## grain-boundary diffusion of W in the bcc Mo Σ13 (510)[001] symmetric tilt boundary
GGA-PBEsol results
remark: the same calculation in r2SCAN missed its lab check; may depend on the cell's width
change in diffusion activation energy from bulk to boundary (direction of lowest activation energy): -1.85 eV
effective boundary activation energy with segregation, Q$_{gb}$ + E$_{seg}$, minus the bulk activation energy (lowest-Q direction): -1.86 eV